DFT results

r²SCAN+D3(BJ)-ATM gives a sheet of WMo₃Se₄Te₄ in Cm (number of layers: 1) a me* of 0.53 m₀.

PBEsol predicts that Na₂ScSbSe₄ in P2/m (remark: doubtful) has a me* of 0.21 m₀.

PBEsol gives Cd2Si2SbAs3 in C2 a me* of 0.04 m₀.

r²SCAN predicts that Ba₂Sc₂Cu₂Te₃Se₃ in Cm has a me* of 0.70 m₀.